Calculated properties

At the GGA-PBEsol level, ordered Ta0.5Nb0.5N [No. 44] (biaxial ε_∥ = +0.8%, (001) plane) shows a lattice constant a of 2.953 Å, a lattice constant b of 5.776 Å, a lattice constant c of 5.051 Å, a density of 11.64 g/cm³, a mean distance to the nearest neighbour of 2.219 Å and a shortest distance from Nb to its first shell of neighbours of 2.219 Å.

At the r²SCAN+D3(BJ) level, the titanium molybdenum sulfide TiMoS4 [No. 187] (biaxial ε_∥ = -3%, (0001) plane) shows an energy relative to the unstrained cell of 28.32 meV/atom and a mean in-plane stress, positive in tension of -8.401 GPa.

According to SevenNet-l3i5 (machine-learned potential), the indium aluminum oxide InAlO3 [No. 161] (+4.5% equibiaxial strain in (0001), other strain components zero) has an energy relative to the unstrained cell of 58.87 meV/atom and a mean in-plane stress, positive in tension of 17.94 GPa.

As measured, SiO2 (P42/mnm) has a formation enthalpy of -874.4 kJ/mol, or -3.0207 eV/atom (stishovite, 298 K). At the DFT-LDA level, stishovite (SiO2) (remark: doubtful: it includes the strain energy of another functional's geometry) shows a formation energy of -3.16 eV per atom.